Calculations on orthorhombic AuLa (Cmcm) with DFT (PBEsol) yield a lowest optical phonon frequency at Γ (imaginary shown as negative) of 60.31 cm-1.
Calculations on orthorhombic PbPd4Si (Pmmn) with MACE-MPA-0 (machine-learned potential) yield a lowest optical phonon frequency at Γ (imaginary shown as negative) of -100.2 cm-1.
With PET-MAD-S 1.6 (machine-learned potential), we obtain for rutile SnO2 a lowest optical phonon frequency at Γ (imaginary shown as negative) of 114.5 cm-1.
With DFT (PBEsol), we obtain for hexagonal NbP (P6_3/mmc) a lowest optical phonon frequency at Γ (imaginary shown as negative) of 204.0 cm-1.
With DFT (PBE), we obtain for L10 ZnPt (-3.6% equibiaxial strain in (001)) a lowest optical phonon frequency at Γ (imaginary shown as negative) of 139.8 cm-1.
Calculations on hexagonal MnSe (P6_3/mmc) with DFT (PBE) yield a lowest optical phonon frequency at Γ (imaginary shown as negative) of 83.45 cm-1.
Calculations on tetragonal NbAs (I4_1md) (uniaxial [100] strain of +3%, laterally clamped) with PET-OMat-S+D3(BJ) (machine-learned potential) yield a lowest optical phonon frequency at Γ (imaginary shown as negative) of 144.6 cm-1.
With DFT-LDA, we obtain for hexagonal GaBNAs (P-6m2) a lowest optical phonon frequency at Γ (imaginary shown as negative) of -130.3 cm-1.
Calculations on NaSb (P4/mmm) with DFT (PBE) yield a lowest optical phonon frequency at Γ (imaginary shown as negative) of 106.6 cm-1.
With CHGNet 0.3.0 (machine-learned potential), we obtain for a nanosheet of VSe2 a lowest optical phonon frequency at Γ (imaginary shown as negative) of 61.38 cm-1.
With MACE-MPA-0 (machine-learned potential), we obtain for monoclinic MoW3Si8 (P2/m) a lowest optical phonon frequency at Γ (imaginary shown as negative) of 128.9 cm-1.
Calculations on orthorhombic Ca3AsSb (Pmm2) with LAK yield a lowest optical phonon frequency at Γ (imaginary shown as negative) of 78.18 cm-1.
Calculations on RuCoPtSi6 (Imm2) with PET-OMat-S (machine-learned potential) yield a lowest optical phonon frequency at Γ (imaginary shown as negative) of 82.93 cm-1.
With GFN1-xTB (tight binding), we obtain for orthorhombic BN (Fmm2) (-0.75% equibiaxial strain in (010)) a lowest optical phonon frequency at Γ (imaginary shown as negative) of 625.8 cm-1.
With DFT (PBEsol), we obtain for orthorhombic TiHfPb2O6 (Pmm2) (-0.5% equibiaxial strain in (001)) a lowest optical phonon frequency at Γ (imaginary shown as negative) of 19.72 cm-1.
Calculations on hexagonal Cu3Co (P-6m2) with EAM (force field) yield a lowest optical phonon frequency at Γ (imaginary shown as negative) of 72.20 cm-1.
With MACE-MPA-0 (machine-learned potential), we obtain for rhombohedral InAuAsCl (R3m) a lowest optical phonon frequency at Γ (imaginary shown as negative) of -61.38 cm-1.
With DFT (PBE), we obtain for InGaO3 (R-3) (-1% biaxial strain in the (0001) plane) a lowest optical phonon frequency at Γ (imaginary shown as negative) of 125.7 cm-1.
Calculations on β-Mg3As2 (P-3m1) (+2% biaxial strain in the (10-10) plane) with DFT (PBEsol) yield a lowest optical phonon frequency at Γ (imaginary shown as negative) of 104.2 cm-1.
Calculations on monoclinic V2NbTaO10 (Pm) with MACE-MPA-0 (machine-learned potential) yield a lowest optical phonon frequency at Γ (imaginary shown as negative) of 53.84 cm-1.
With PET-OMat-S (machine-learned potential), we obtain for tetragonal Ag3Pd (I4/mmm) (uniaxially strained by +1.5% along [001]) a lowest optical phonon frequency at Γ (imaginary shown as negative) of 111.1 cm-1.
With DFT (PBEsol), we obtain for trigonal CdAs2O6 (P-31m) (-1.5% equibiaxial strain in (0001)) a lowest optical phonon frequency at Γ (imaginary shown as negative) of 134.4 cm-1, a ⟨ε_∞⟩ of 4.072, a n_∞ (orientational average) of 2.018 and an extraordinary minus ordinary refractive index of -0.140.
Calculations on HgTe (P3221) with r2SCAN meta-GGA yield a lowest optical phonon frequency at Γ (imaginary shown as negative) of 20.61 cm-1.
With DFT (PBEsol), we obtain for orthorhombic Al4PAs3 (Pmm2) (+2% equibiaxial strain in (001)) a lowest optical phonon frequency at Γ (imaginary shown as negative) of 88.15 cm-1.
With DFT (PBEsol), we obtain for orthorhombic Ag5PS4Cl2 (Amm2) a lowest optical phonon frequency at Γ (imaginary shown as negative) of 22.04 cm-1, a ⟨ε_∞⟩ of 7.000 and a n_∞ (orientational average) of 2.646.
Calculations on hcp Co (P6_3/mmc) with PET-OMat-S (machine-learned potential) yield a lowest optical phonon frequency at Γ (imaginary shown as negative) of 153.9 cm-1.
With MACE-MPA-0 (machine-learned potential), we obtain for hexagonal SiSn (P6_3mc) a lowest optical phonon frequency at Γ (imaginary shown as negative) of 67.30 cm-1.
With MACE-MPA-0 (machine-learned potential), we obtain for L12 FePt3 (Pm-3m) (remark: not the ground state) a lowest optical phonon frequency at Γ (imaginary shown as negative) of 116.1 cm-1.
With PET-OMAD-S (machine-learned potential), we obtain for Ti2MoN3 (P-3m1) a lowest optical phonon frequency at Γ (imaginary shown as negative) of 130.9 cm-1.
Calculations on WSnSe4 (P-6m2) with rev-vdW-DF2 yield a lowest optical phonon frequency at Γ (imaginary shown as negative) of 20.62 cm-1.
Calculations on LiAsZr2O6 (P4/mmm) with DFT (PBE) yield a lowest optical phonon frequency at Γ (imaginary shown as negative) of -291.2 cm-1.
With rev-vdW-DF2, we obtain for a nanosheet of SnS2 a lowest optical phonon frequency at Γ (imaginary shown as negative) of 182.8 cm-1.